Simulation summary

KNi2P (space group Pmmn) | PBE | magnetic moment per atom: 0.00 μB per atom
BaZrO$_3$ (space group Imma, #74) | r2SCAN+rVV10 | magnetic moment per atom: 0.00 μB per atom